Computed values

According to r2SCAN on HSE06 geometries, an aluminum–nitrogen defect pair (Al_Si–N_Si) in diamond cubic Si (charge -1, spin 1/2, about Cs symmetry, nucleus: Si with 4 Si at 2.35 to 2.36 Å, 3.75 Å from the atom with the most spin, mean of 2 alike) has a Voronoi spin population of the atom of 0.035 electrons.